Calculated properties

Formula	Method	Remark	Activation barrier from the adsorbed reactant [eV]
surface reaction cyclo[C(CH2CH3)(O)CCCCH](a) → CH3CH2C(C)(O)CHCC(a) on the Ru(10-15) facet	RPBE//rev-vdW-DF2	the barrier may be too low, as DFT didn't follow the whole path	0.28
MoO2Cl* → MoOCl* + O* on Mo(321)	RPBE//rev-vdW-DF2	-	0.32